Simulation summary

compound	space group	method	formation energy [eV per atom]
Na$_{2}$ZnGeO$_{4}$	Pmn2$_{1}$	DFT-HSE06	-1.75
YRu3B2	P6/mmm	DFT-PBEsol	-0.47